| Compound | Symmetry | Case | Theory | Remark | Result |
|---|---|---|---|---|---|
| Ba4Ni | Fdd2 | neutral Ba interstitial, 30-atom cell, Ni-rich | PBEsol | - | formation energy 1.34 eV |
| LaRu(112̄0) slab | P6₃/mmc | t_film = 4.9 Å | rev-vdW-DF2 | doubtful: it includes the strain energy of another functional's geometry | surface energy 1.13 J/m² |
| KHS | Pmc21 | P substituting for S (site 2 of 2), 1 in 8 | PBEsol | doubtful: differences from other cells or methods may come from unequal k-meshes, smearings or other settings | largest spin moment on one atom 0.296 μB |
| LaIr2GaGe | P4/nmm | - | BLYP | - | density of states within about 0.4 eV of the Fermi level 0.576 states/eV per atom |
| Cs₂TeI₄(101) slab | I4/mmm | t_film = 19.3 Å | PBEsol+D3(BJ) | - | electron affinity 3.25 eV |
| YScCTe(112̄0) slab | P6₃mc | t_film = 3.7 Å | PBEsol | - | surface energy 0.80 J/m² |
| PtNi₃Al₆(112̄0) slab | P3m1 | t_film = 6.1 Å | HISS | doubtful | density of states within about 0.2 eV of the Fermi level 0.351 states/eV per atom |
| Ta5Fe | P4/mmm | - | HSE06 | - | theoretical band gap 0.00 eV |
| MgNb₂Ir₂(100) slab | P4/mbm | t_film = 7.6 Å | PBEsol | - | density of states within about 0.2 eV of the Fermi level 1.134 states/eV per atom |
| Zr5TiN6 | P-3m1 | neutral Ti-on-Zr antisite (site 1 of 3), 36-atom cell | HSE06 | - | density of states within about 0.4 eV of the Fermi level 0.297 states/eV per atom |
| Sc6Al2CO | Fm-3m | neutral Sc vacancy, 30-atom cell | vdW-DF3-opt1 | - | density of states within about 0.4 eV of the Fermi level 0.471 states/eV per atom |
| NbAsSe₅ | P2₁/m | nanosheet, 2L | r2SCAN+D3(BJ) | doubtful | density of states within about 0.2 eV of the Fermi level 0.327 states/eV per atom |
| Sn₆Si₅C | Cm | - | r2SCAN | - | lattice constant a 15.37 Å; lattice constant b 4.082 Å; lattice constant c 9.941 Å; density 4.789 g/cm³; mean distance to the nearest neighbour 2.376 Å; β of the conventional cell 105.9 ° |
| tetragonal CaCl₂ | - | Ca-site In (InCa), 1 of 8 replaced | r2SCAN | - | net spin moment of the cell 1 μB; largest spin moment on one atom 0.418 μB |
| Ba₂ZnWO₆ | Fm3̄m | W-site vanadium, 1 of 4 replaced | r2SCAN | doubtful | net spin moment of the cell 0.998 μB |
| Sc₄Pd₂AuAg | R3̄m | neutral antisite Sc on the Ag sublattice (ScAg), 32-atom supercell, referenced to the pure elements | PBEsol | - | formation energy 1.26 eV |